Crystal, Symmetry, Case, Method, Remark, Result
ZnSc2S4, Fd-3m, -, r²SCAN, -, distance to the convex hull 3 meV/atom; cohesion energy 4.90 eV/atom; calculated density 3.26 g/cm³
Sr3CaHf4O12, "Pm, no. 6", "Ca on the Sr site (Ca_{Sr}), site 1a at 0.48 0 0.51, in the growth that favours it most", r2SCAN with HSE06 band edges, further charges may be stable, defect formation energy at mid-gap 0.15 eV
BiTe2Br4(010) surface, "P-1, no. 2", "Br termination above BiBr, from the bulk band edges", HSE06, -, IP 7.06 eV
Ag3HfF7(010) surface, "Cm, no. 8", "AgF termination above F, from the bulk band edges", r²SCAN, -, CBM depth below vacuum 4.58 eV
Mg4ZnO5, "C2/m, no. 12", "substitutional Li impurity at the Mg site (Li_{Mg}), site 4i at 0.2 0 0.8", r2SCAN with HSE06 band edges, further charges may be stable, acceptor ionization energy (0/−1) 1.09 eV; (0/−1) acceptor level below the conduction band 4.30 eV
CdPdF6, "R-3, no. 148", substitutional Li impurity at the Cd site (Li_{Cd}), DD-RSH-CAM, further charges may be stable, (+1/0) donor level above the valence band 1.44 eV; donor ionization energy (+1/0) 5.84 eV; acceptor ionization energy (0/−1) 2.38 eV; (0/−1) acceptor level below the conduction band 4.89 eV
Sr2ZnPdO5, "Cmc21, no. 36", Pd monovacancy (V_{Pd}), HSE06, -, (−3/−4) transition level above the valence band 1.41 eV; (−3/−4) transition level below the conduction band 0.50 eV
Mg4ZnSe5, R3m, "Mg on Zn's site, in the growth that favours it most", r2SCAN+rVV10 with HSE06 band edges, -, defect formation energy of the +2 charge state for E_F at the valence band edge 0.74 eV; defect formation energy of the +1 charge state for E_F at the valence band edge 0.24 eV; defect formation energy of the 0 charge state for E_F at the valence band edge -0.09 eV
MgO, -, N-vacancy pair (N_{O}–V_{Mg}), HSE06, N_O–v_Mg(+5) may not be converged; N_O–v_Mg(+3) can rearrange into a lower defect; N_O–v_Mg can rearrange into a lower defect, (+5/+3) transition level above the valence band 0.39 eV; (+5/+3) transition level below the conduction band 6.15 eV
In2Te5(10-1) surface, "C2/m, no. 12", "half a layer of Te termination above Te and Te, from the bulk band edges", HSE06, -, IP 5.19 eV
La2Si2O7, "C2/m, no. 12", substitutional Mg impurity at the La site (Mg_{La}), DD-RSH-CAM, further charges may be stable, acceptor ionization energy (0/−1) 2.54 eV; (0/−1) acceptor level below the conduction band 5.60 eV
Cd7ZnTe8, F-43m, "(210) surface, ending in half a plane of Cd over Te, from the bulk band edges", HSE06, -, CBM depth below vacuum 4.21 eV